Simulation summary

crystal, symmetry, theory, max. polar LO freq. [cm^-1]
O8SnZr3, "P-43m, #215", DFT (r2SCAN), 728